According to r2SCAN+SOC, bismuth on the tin site (next to 2 S and 4 Te) in TiSn3S4Te4 [C2] (1 in 6) (remark: doubtful: it includes the strain energy of another functional's geometry) has a substitutional energy of 0.40 eV.
At the r2SCAN+rVV10 level, hafnium on the vanadium site in CoVO4 [C2/m] (1 in 6) (remark: doubtful: it includes the strain energy of another functional's geometry) shows a substitutional energy of -0.31 eV.
According to DFT-r2SCAN, Al substituting for Ga (site 3 of 3) in LaGa3 [C2/m] (1 in 24) has a substitutional energy of 0.20 eV.
According to r2SCAN+rVV10, Cu substituting for Ir (site 2 of 2) in V3MnIr4 [Cmmm] (1 in 16) (remark: doubtful: it includes the strain energy of another functional's geometry) has a substitutional energy of 1.21 eV.
According to SevenNet-0 (machine-learned potential), Hg substituting for Au in La3Au3Sb4 [I-43d] (1 in 12) has a substitutional energy of 0.89 eV.
At the DFT-r2SCAN level, Ta substituting for Sr in Sr2SnO4 [Cmce] (1 in 8) shows a substitutional energy of 3.27 eV.
At the DFT-PBEsol level, nickel on the palladium site (14-fold site) in Mg2Pd4In3 [P-3m1] (1 in 16) shows a substitutional energy of 0.86 eV.
According to DFT (LDA), antimony on the silicon site in CsCl-type iron monosilicide (1 in 16) (remark: doubtful: it includes the strain energy of another functional's geometry) has a substitutional energy of 4.09 eV.
At the DFT-HSE06 level, gallium on the indium site (next to 3 As, 2 In and 1 Sb) in In3AsSb2 [P1] (1 in 18) (remark: doubtful: it includes the strain energy of another functional's geometry) shows a substitutional energy of -0.04 eV.
At the DFT-r2SCAN level, manganese on the chromium site in Zr2Cr3Si [P6_3/mmc] (1 in 18) shows a substitutional energy of -0.33 eV.
At the PET-OMat-S (machine-learned potential) level, mercury on the aluminum site (site 2 of 5) in NbWAl10 [P312] (1 in 40) shows a substitutional energy of 1.76 eV.
At the r2SCAN+SOC level, Br substituting for Se (8-fold site) in Pd3Se2 [Cmcm] (1 in 12) (remark: doubtful: it includes the strain energy of another functional's geometry) shows a substitutional energy of 0.36 eV.
According to DFT-PBEsol, tellurium on the zinc site in zincblende zinc(II) sulfide (1 in 16) has a substitutional energy of 3.73 eV.
At the r2SCAN+SOC level, germanium on the gallium site (site 1 of 3) in Ca3Ga5 [P2_1/m] (1 in 20) (remark: doubtful: it includes the strain energy of another functional's geometry) shows a substitutional energy of -0.33 eV.
At the DFT-PBEsol level, gallium on the gold site (next to 5 Au, 1 Cu and 5 In) in Au6CuIn3 [R-3] (1 in 24) (remark: doubtful) shows a substitutional energy of 0.08 eV.
At the DFT-r2SCAN level, Ni substituting for Pt (site 4 of 4) in La7RuPt4 [Cm] (1 in 12) shows a substitutional energy of 2.17 eV.
At the DFT-r2SCAN level, lead on the manganese site in CsCl-type MnPd (1 in 16) shows a substitutional energy of 0.81 eV.
At the optB86b-vdW level, tin on the antimony site (site 1 of 3) in In2Al2PSb3 [Pm] (1 in 12) (remark: doubtful: it includes the strain energy of another functional's geometry) shows a substitutional energy of 0.56 eV.
According to WC, tin on the antimony site in BaSrAg2Sb2 [P-3m1] (1 in 8) (remark: doubtful: it includes the strain energy of another functional's geometry) has a substitutional energy of 0.93 eV.
According to optB86b-vdW, bismuth on the tellurium site (next to 3 As) in Sn2As2Te5 [P-3m1] (1 in 20) (remark: doubtful: it includes the strain energy of another functional's geometry) has a substitutional energy of -0.11 eV.
According to DFT-PBEsol, tellurium on the selenium site (site 2 of 2) in Cd3SSe2 [P31m] (1 in 12) has a substitutional energy of 0.43 eV.
At the PET-MAD-S 1.6 (machine-learned potential) level, W substituting for Hf in Hf2ZrTaSi2 [Fmm2] (1 in 12) shows a substitutional energy of 1.17 eV.
According to optB88-vdW, Na substituting for Ba in BaSnO3 [Imma] (1 in 6) (remark: doubtful: it includes the strain energy of another functional's geometry) has a substitutional energy of 5.36 eV.
At the DFT-PBEsol level, molybdenum on the aluminum site (6-fold site) in θ-aluminium oxide [C2/m] (1 in 12) shows a substitutional energy of 5.12 eV.
According to DFT-HSE06, Zn substituting for Al in Zr2AgAl [P4/mmm] (1 in 8) (remark: doubtful: it includes the strain energy of another functional's geometry) has a substitutional energy of 0.62 eV.
At the DFT-PBEsol level, gallium on the aluminum site in TaCu2Al [P4mm] (1 in 8) shows a substitutional energy of 0.21 eV.
At the SevenNet-0 (machine-learned potential) level, chromium on the aluminum site in D03-ordered triiron aluminide (1 in 8) shows a substitutional energy of 1.15 eV.
At the r2SCAN+SOC level, silver on the tantalum site in C15 TaCr2 (1 in 8) shows a substitutional energy of 2.21 eV.
According to mBEEF, Tc substituting for Ru in RuAl2 [Fddd] (1 in 8) (remark: doubtful: it includes the strain energy of another functional's geometry) has a substitutional energy of 0.99 eV.
According to r2SCAN+SOC, calcium on the magnesium site in Mg3Ir2CuIn3 [P-62m] (1 in 9) has a substitutional energy of -0.10 eV.
At the SCAN+rVV10 level, manganese on the scandium site in YScPt2 [Fm-3m] (1 in 8) (remark: doubtful: it includes the strain energy of another functional's geometry) shows a substitutional energy of 1.66 eV.
At the r2SCAN+D3(BJ)-ATM level, hafnium on the niobium site (site 2 of 4) in VNb4O12 [P1] (1 in 8) shows a substitutional energy of -1.67 eV.